Compound, Symmetry, Theory, Remark, Calculated electronic band gap [eV]
NpCdRa2O6, "Fm-3m, #225", r2SCAN+U, -, 2.57
Ge3Te4, "C2/m, #12", hybrid DFT (HSE06), -, 0.00
NaMgBi, P4/nmm, hybrid DFT (HSE06), -, 0.72
ScHgNaBr6, "P-31c, #163", r2SCAN+rVV10, -, 2.59
HgCs2Sb4S8, "P-1, #2", r2SCAN+rVV10, -, 1.96
NpCaCsCl6, "P-31c, #163", hybrid DFT (HSE06), -, 3.93
RbGa(SeO4)2, C2/m, hybrid DFT (HSE06), -, 5.06
manaksite (MnNaKSi4O10), -, hybrid DFT (HSE06), -, 4.18
C7H14O6P2, "C2/c, #15", r2SCAN+rVV10, -, 6.22
Ir4Sr2GeSb3, "P-4m2, #115", DFT (r2SCAN), -, 0.00
PdNi2O4, "Cmmm, #65", hybrid DFT (HSE06), -, 3.00
Tl2LaAcSe4, P2/m, hybrid DFT (HSE06), -, 2.18
full-Heusler AuBa2Sb, -, hybrid DFT (HSE06), -, 0.96
RbSrF3 (rubidium strontium fluoride), "P4/mbm, #127", hybrid DFT (HSE06), -, 8.12
PaAcSr2N4, "P2/m, #10", hybrid DFT (HSE06), -, 1.51
SnSrS2, "P4/mmm, #123", hybrid DFT (HSE06), -, 0.26
Ca6N3I2Br, P-3m1, hybrid DFT (HSE06), -, 3.38
MgCdI4, R-3m, hybrid DFT (HSE06), -, 3.34
Mn3CsO6, "C2, #5", hybrid DFT (HSE06), -, 2.55
C12H16N6O2, C2/c, hybrid DFT (HSE06), -, 3.92
Na3TlNp2Te6, C2/m, hybrid DFT (HSE06), -, 0.00
In2Ni4Sr, "I4/mcm, #140", DFT (r2SCAN), -, 0.00
Np3CeCa4N8, "R-3m, #166", hybrid DFT (HSE06), -, 0.80
TbPr2Rb3S6, "C2/m, #12", hybrid DFT (HSE06), 4f levels left out, 3.13
RePr3O8, "P21/c, #14", hybrid DFT (HSE06), 4f levels left out, 3.09
BaTe4O9, C2/c, hybrid DFT (HSE06), -, 4.30
RhNi6Cr, "Fmmm, #69", DFT (r2SCAN), -, 0.00
IrK6F12, "R-3, #148", DFT (r2SCAN), -, 0.00
Tl2SnGeCl6, Cm, hybrid DFT (HSE06), -, 3.67
Ti2BaTeO8, "C2/m, #12", hybrid DFT (HSE06), -, 4.94
RbAsH2, Pmmn, hybrid DFT (HSE06), -, 2.43
NpSr2KCl8, "Pmmm, #47", hybrid DFT (HSE06), -, 3.81